First-principles data

Task: estimate the PBEsol ΔSCF on r2SCAN+rVV10 geometries result for an Au atom (bonded to 3 C and P) of gaseous trimethyl(trimethylphosphine)gold (AuMe3(PMe3)) (isolated molecule) (remark: its lab check passed, but lacked some of these elements; its calibration, in a metal, may not carry over; less sure for a transition metal in a compound).
Answer: core-level Au 4f7/2 binding energy (from the vacuum level, calibrated to one measured line) 90.83 eV